bare (0001)-oriented ruthenium surface, ordered monolayer of the carboxylic acid C3H6O2 (R-COOH → RCOO* + ½ H2, R = ethyl), grafting density 5.29 molecules/nm², 1 per simulation cell; optB88-vdW on rev-vdW-DF2 geometries (remark: this kind of calculation missed its lab check; such changes were mostly too negative; noisy by about 0.05 eV); change in work function on coating: -1.76 eV